At the r2SCAN+rVV10 level, a (11-20)-oriented surface of rhombohedral CdAlSbSe in R3m shows an ionization potential of 5.37 eV.

According to r2SCAN, the (21-31) surface of Cd2SiO4 in R-3 has an ionization potential of 5.97 eV.

At the r2SCAN level, a (110)-oriented surface of monoclinic CuTaO3 in C2/m shows an ionization potential of 5.02 eV.

According to r2SCAN, a (110)-oriented surface of monoclinic MgCrO4 in C2/m (spin polarization neglected) has an ionization potential of 7.20 eV.

According to r2SCAN, a (131)-oriented surface of monoclinic Y5ScN6 in C2/m has an ionization potential of 3.33 eV.

At the r2SCAN level, a (102)-oriented surface of tetragonal BeGa2GeN4 in I-42m shows an ionization potential of 5.50 eV.

According to r2SCAN, the (11-20) surface of Zn2Sn3O8 in P63mc has an ionization potential of 7.00 eV.

According to r2SCAN, the (010) surface of Ga3AlN4 in Pmn21 has an ionization potential of 5.91 eV.

At the r2SCAN+rVV10 level, a (01-1)-oriented surface of triclinic KTe2F9 in P-1 shows an ionization potential of 8.39 eV.

According to r2SCAN, a (102)-oriented surface of tetragonal ordered In0.75Al0.25As in I-42m has an ionization potential of 5.25 eV.

According to r2SCAN, the (110) surface of NaScSi2O6 in C2/c has an ionization potential of 7.21 eV.

According to r2SCAN, a (110)-oriented surface of tetragonal SrSmAlO4 in I4mm (remark: 4f levels left out) has an ionization potential of 5.76 eV.